First-principles data

Ag$_4$Br$_3$I (I$\bar{4}$2m, #121), neutral bromine vacancy (V$_{Br}$) (site 1 of 2), 32-atom cell, chemical potentials of the pure elements / PBEsol / formation enthalpy: 2.5 eV